First-principles data

1. OH-terminated α-cristobalite SiO₂(101) with 4.9 OH nm⁻² as single silanols, reaction O-Sn(NMe2)3* + N2H4 → O-Sn(NMe2)2(NHNH2)* + HNMe2 (co-reactant's ligand exchange; following O-H* + Sn(NMe2)4 → O-Sn(NMe2)3* + HNMe2; the grafted Sn is bonded to one O of the surface), 1.63 nm² supercell: r2SCAN+rVV10 zero-point vibrational energy (ZPVE) correction to the barrier from the adsorbed state -0.07 eV, ΔZPE‡ relative to the separated reactants -0.01 eV, ΔZPE of adsorption prior to reaction 0.06 eV, zero-point vibrational energy (ZPVE) correction to the energy of reaction, from separated reactants to separated products 0.05 eV